DFT results

| crystal | symmetry | theory | enthalpy of formation [eV per atom] |
|---|---|---|---|
| PrB6 | Pm-3m | r²SCAN | -0.55 |